crystal & symmetry & case & theory & remark & result \\
\hline
amorphous phase of In-Ga-Zn-O with 1:1:4 cation stoichiometry & - & Ga atom (bonded to 4 O; 3.32 Å from the defect) at interstitial H (charge -1; as H on metal; nearest metals Zn at 1.7 Å, In at 1.8 Å, Zn at 2.6 Å, Ga at 3.2 Å and Zn at 3.2 Å) & r2SCAN & such values missed their lab check; a learned potential made the glass; usually not the lowest form at this charge; the sign means little, as η is near 1 & quadrupole interaction constant C_Q of the ⁷¹Ga nucleus -13.7 MHz; η$_{Q}$ 0.97 \\
amorphous Si3N4 with 4.3 NH2 and 4.3 NH per nm² & - & reaction [C2H3O2]* + Ru(acac)3 → acac* + [C2H3O2]Ru(acac)2 (Ru(acac)3 = tris(acetylacetonato)ruthenium) at a full inhibitor layer of acetic acid (bound by AcOH + NH2* → C2H3O2* + NH3; 4.3 per nm²), 1.16 nm² cell, gas at 10 Pa & transition-state theory on HSE06-D3(BJ)//r2SCAN+rVV10 & not checked against measurements; crowded by its periodic images; from a constrained structure, not a true saddle; its edge-sharing tetrahedra may be unusually reactive; one patch of a glass that a learned potential made; the final products' energy is unknown; the slab has a lower form; with estimated vibrations & log10 of the net rate per site in s⁻¹ at 150 °C, ignoring competing reactions -46.4; log10 of the net rate per site in s⁻¹ at 250 °C, ignoring competing reactions -38.2; log10 of the net rate per site in s⁻¹ at 350 °C, ignoring competing reactions -32.7 \\
the aqueous oxidation of the Ga-As bond of Ga(OH)2(H2O)-AsH2 (a cluster model of GaAs) by H2O2 & - & 4 further explicit waters, etchant at 1 mol/L, multistep oxidation & ωB97M-V/SMD//B3LYP-D4 & this method missed its lab check; probably too high, as this functional overestimates saddles with a long O-O bond; the metal has fewer neighbors than in many solids, so may react far more easily than its film; the metal may hold too few waters; ωB97M-V's barriers on metals are below measured ones & maximum Gibbs energy rise from the reactants or any minimum to a later transition state at 25 °C 109.5 kJ/mol; log10 of the pseudo-first-order Eyring rate constant per bond in s⁻¹ at 25 °C and 1 mol/L etchant -6.4 \\
Al$_{0.75}$Sc$_{0.25}$N with 12.5% cation-site Gd doping in the layered-hexagonal (h-BN-type) phase, layers held planar & - & zero external stress, random alloy modelled by one Al$_{30}$Sc$_{12}$Gd$_{6}$N$_{48}$ SQS & r2SCAN+rVV10 & - & V per cation 23.23 Å³; c/a ratio 1.262 \\
α-As$_{2}$Se$_{3}$ & - & substitutional molybdenum on the arsenic site, 4e position, CN = 3 (Se), average neighbour distance 2.43 Å & DD-RSH-CAM & a lower state may be missing; less sure for a partly filled d or f shell & (+1/0) thermodynamic transition level above the valence band edge 0.45 eV; (+1/0) thermodynamic transition level below the conduction band edge 1.74 eV; (0/-1) thermodynamic transition level above the valence band edge 1.86 eV; (0/-1) thermodynamic transition level below the conduction band edge 0.32 eV \\
diamond-cubic Ge & - & cadmium on a lattice site & r2SCAN & the spin is unsure & unpaired electron number in the q = -1 state 1; unpaired electron number in the q = -2 state 0.0; Cd site-projected magnetic moment inside the PAW augmentation sphere, defect charge -1 0.06 Bohr magnetons \\
clean W(110) surface & - & reaction Ru(EtCp)2 → Ru(EtCp)* + EtCp* (Ru(EtCp)2 = bis(ethylcyclopentadienyl)ruthenium) at a full inhibitor layer of pyridine (bound by pyridine → C5H4N* + ½ H2; 4.7 per nm²), in-plane cell area 1.48 nm², pressure of the gas 10 Pa & transition-state theory on r2SCAN+rVV10 & not checked against measurements; from a constrained structure, not a true saddle; the final products' energy is unknown; the inhibitors move aside, over an unknown barrier; with estimated vibrations & log10 of the net rate per site in s⁻¹ at 150 °C, ignoring competing reactions -92.2; log10 of the net rate per site in s⁻¹ at 250 °C, ignoring competing reactions -74.9; log10 of the net rate per site in s⁻¹ at 350 °C, ignoring competing reactions -63.2 \\
outward C diffusion at stepped Ir(211) & - & initial state: most stable subsurface site down to 2.15 Å, final state: most stable surface site, 1.4 C atoms nm⁻² & RPBE + harmonic transition-state theory on rescaled rev-vdW-DF2 geometries and vibrations & - & log₁₀ k (T = 200 °C, k in s⁻¹) 12.4; log₁₀ k (T = 300 °C, k in s⁻¹) 12.5; log₁₀ k (T = 400 °C, k in s⁻¹) 12.6 \\
clean Cu(111) surface & - & reaction ethanedithiol → C2H5S2* + H* (by S-H scission; ethanedithiol = 1,2-ethanedithiol), 0.88 nm² supercell & r2SCAN+rVV10 & - & S–H separation at the saddle point for the bond that breaks 1.76 Å; lower bound on the imaginary frequency along the reaction coordinate at the transition state 681 1/cm; zero-point vibrational energy (ZPVE) correction to the transition-state energy vs separated reactants -0.14 eV \\
clean C54 TiSi$_{2}$(001) surface & - & intact adsorbed GaMe3, areal coverage of 0.64 per square nanometer & r2SCAN on r2SCAN+rVV10 geometries & the thin slab distorts; the surface is metastable, as it has a lower form; at best metastable, as a reacted form is lower & post-adsorption work function φ 3.76 eV \\
non-crystalline Ga-Zn oxide of metal composition Ga:Zn = 5:1 & - & O atom (neighbours Ga at 1.82 Å (which has 4 O), Ga at 1.88 Å (3 O), Zn at 2.18 Å (5 O); 2.97 Å from the defect) at an O vacancy holding one H (charge 0; as H on metal; the missing O was bonded to 3 Ga; nearest metals Ga at 1.5 Å, Ga at 1.8 Å, Ga at 2.1 Å, Ga at 3.2 Å and Ga at 3.7 Å) & HSE06 on r2SCAN geometries & a learned potential made the glass; this form is never the stable one in HSE06 & s-orbital spin population in the atom's PAW sphere 0.007 electrons; p contribution to the atom's net spin in its projector augmented-wave (PAW) sphere 0.051 electrons \\
fluorinated bixbyite In2O3(111), with 3.4 F per nm² & - & reaction In* + F* + CH4(g) → In(CH3)* + HF(g) at a top In atom (originally bonded to 3 O and 3 F), 1.78 nm² cell & HSE06-D3(BJ)//r2SCAN+rVV10 & not checked against measurements; a state may be metastable & ΔE$_{uptake}$ of the ligand 1.85 eV \\
gaseous RhCp(CO)(PH3) & - & name: carbonyl(cyclopentadienyl)(phosphine)rhodium & ωB97X-D3(BJ) & - & zero-point energy 3.317 eV \\
CCHCHCHC(ads) → CHCHC(ads) + CHC(ads) on Ru(10$\bar{1}$1) & - & - & optB88-vdW//rev-vdW-DF2 & the same calculation in rev-vdW-DF2 missed its lab check & activation energy (E$_{a}$) relative to the adsorbed reactant state 1.15 eV \\
gas-phase ion-pair formation e⁻ + SiMeBr3 → SiBr3⁻ + CH3⁺ + e⁻ & - & - & CCSD(T)//ωB97X-D3(BJ) & not checked against measurements & E$_{th}$ (thermochemical, 0 K) 10.53 eV \\
amorphous phase of In-Ga-Zn-O with 4:1:1 cation stoichiometry & - & In atom (neighbours O at 2.06, 2.07, 2.12 and 2.22 Å; nearest metal Ga at 2.98 Å; 1.81 Å from the defect) with the most spin in its sphere at an O vacancy (charge +1; the missing O was bonded to 4 In; nearest metals In at 1.8 Å, In at 2.1 Å, In at 2.2 Å, In at 2.6 Å and In at 3.6 Å) & r2SCAN & not checked against measurements; a learned potential made the glass; this method's Ga and In couplings were 30 to 70% too small in two measured radicals; the isotropic part lacks core polarization; this form is never the stable one in HSE06 & A$_{iso}$(¹¹⁵In) 1894 MHz; principal hyperfine parameter A$_{ii}$ of ¹¹⁵In (smallest in magnitude) 1831 MHz; principal hyperfine parameter A$_{ii}$ of ¹¹⁵In (second largest in magnitude) 1833 MHz; strongest principal hyperfine coupling to the indium-115 nucleus 2017 MHz \\
amorphous phase of In-Ga-Zn-O with 10:1:1 cation stoichiometry & - & O atom (of those within 4 Å) whose 1s level changes most at an O vacancy holding one H (charge +1) & HSE06 on r2SCAN geometries & such values missed their lab check; a learned potential made the glass & average magnitude of C_Q = e²qQ/h for ¹⁷O across 12 sites 2.88 MHz; minimum magnitude of the ¹⁷O quadrupolar coupling constant C_Q over 12 sites 1.54 MHz; largest absolute ¹⁷O quadrupole coupling constant C_Q among 12 sites 5.72 MHz; 1σ dispersion in the magnitude of C_Q (e²qQ/h) for ¹⁷O over 12 sites 1.43 MHz; size of the quadrupole coupling C_Q of ¹⁷O (mean over the 3 sites where it's bonded to 3 In) 4.32 MHz; size of the quadrupole coupling C_Q of ¹⁷O (mean over the 3 sites where it's bonded to 4 In) 2.40 MHz \\
gas-phase reaction Sc(guan)3 → Sc(guan)2 + guan & - & guan: N,N'-diisopropyl-2-dimethylamidoguanidinato & a collision-limit estimate on PBE0-D3(BJ) & not checked against measurements; the functionals disagree widely & log₁₀ of the upper-bound high-pressure-limit rate coefficient in s⁻¹ at 200 °C -26.2; log₁₀ of the upper-bound high-pressure-limit rate coefficient in s⁻¹ at 300 °C -17.5; log₁₀ of the upper-bound high-pressure-limit rate coefficient in s⁻¹ at 400 °C -11.5 \\
PH3 adsorbed on bare In0.5Ga0.5As(110) & - & coverage 0.69 per nm², intact & HSE06-D3//r2SCAN+rVV10 & the same calculation in r2SCAN+rVV10 missed its lab check; the alloy is an ordered stand-in & adsorption energy E$_{ads}$ (negative = exothermic) -0.94 eV \\
rhombohedral LaAlO3 & R-3c & interstitial Cu, in the lowest form on its migration path & r2SCAN & rough, as the host's stress is far from linear; a rival form or path lies close; not checked against measurements & lowest principal value of the force dipole tensor at defect charge q = +1, Fermi level at the top of the valence band (positive when it dilates the crystal) 13.4 eV; middle eigenvalue of the elastic dipole tensor, charge state +1, E$_{F}$ at the valence band maximum (positive for lattice expansion) 14.9 eV; P$_{1}$ in the +1 charge state for E$_{F}$ = E$_{v}$ (elastic dipole principal values ordered P$_{1}$ ≥ P$_{2}$ ≥ P$_{3}$, positive for dilatation of the crystal) 27.3 eV \\
bare TiN(100) & - & O atom (bonded to C, and to Ti of the surface; O-C 1.22 Å, O-surface Ti 2.14 Å; one of 2 alike) of intact adsorbed tricarbonyl(2,3-dimethylbutadiene)ruthenium, coverage 0.86 per nm² & r2SCAN ΔSCF on r2SCAN+rVV10 geometries & not checked against measurements & O 1s core-electron binding energy shift (ΔCEBE) relative to O attached to C in an isolated Ru(dmbd)(CO)$_{3}$ molecule, after adding the adsorbate-free slab's work function -4.09 eV; initial-state part of the O 1s shift (relative to O bonded to C in gaseous Ru(dmbd)(CO)3, after adding the adsorbate-free surface's work function) -1.62 eV; final-state (screening) part of the O 1s shift (relative to O bonded to C in gaseous Ru(dmbd)(CO)3, after adding the adsorbate-free surface's work function) -2.47 eV \\
La2Ir7 & R-3m & r2SCAN structure & LAK + Boltzmann transport with a constant mean free path & the same calculation in r2SCAN missed its lab check & n$_{H}$(295 K) from the magnitude of the mean Hall coefficient 2.95 ×10²² cm⁻³; carrier Hall mobility normalised to a mean free path of 1 nm at 295 K 1.30 cm²/(V s) \\
fcc Cu(001) / Al-terminated L12 Al3Sc(001) junction & - & written bottom/top, 13:5 surface unit cells matched, mismatch strain up to 0.1%, each crystal twisted by 15° from the previous one (close-packed rows) & r2SCAN & this method missed its lab check; an idealized interface & work of adhesion between the lower Cu and the upper Al$_{3}$Sc 2.78 J/m² \\
bare rutile TiO2(110) & - & ordered monolayer of the thiol C12H26S (R-SH → RS* + H*, R = dodecyl, H* on a surface anion) & rev-vdW-DF2 & this kind of calculation missed its lab check; sensitive to the slab's thickness; at one density or more, not every molecule is bonded to the surface; at one density or more, protons moved, so the layer isn't quite the equation's product & SAM packing density with the lowest energy per adsorbate (2.61 vs 3.49 vs 5.23) 2.61 molecules/nm² \\